First-principles data

PET-OMat-S (machine-learned potential) run on MgYSn₂ [No. 123], sheared by +2.25% between the [001] and [110] axes finished: ΔE vs. the undeformed cell = 0.955 meV/atom, σ_shear = 0.542 GPa